Simulation summary

| formula | system | method | remark | ZPL energy for hole capture by the -1 charge state [eV] | relaxation energy for hole capture in charge state -1 [eV] | mean phonon energy of the q → q + 1 hole-capture transition with q = -1 [meV] | lower bound on the HR factor for hole capture at charge -1 | classical hole capture barrier (q = -1) [eV] | peak emission energy Eem for hole capture at charge -1 (if radiative) [eV] |
|---|---|---|---|---|---|---|---|---|---|
| X2 phase yttrium oxyorthosilicate | vacant oxygen site, at (0.09, 0.5, 0.14), Wyckoff 8f | DD-RSH-CAM | further charges may be stable | 7.48 | 1.00 | 65 | 15.4 | 10.41 | 6.47 |